First-principles data

| Formula | Case | Method | Remark | Normal component of the electric field within the film (negative if directed against the polarisation) [MV/cm] |
|---|---|---|---|---|
| zero-bias junction of FE Hf0.5Zr0.5O2(001) (Pca2_1) with Ti-terminated TiN(111) on both sides | 8 cation planes thick, ordered alloy, rock-salt TiN strained to fit the film, single domain, polarization counted from cubic fluorite, with Sn in place of all the outermost cations at its top interface, polarized toward the top interface | r2SCAN+rVV10 | not checked against measurements; an interface reacted | 4.2 |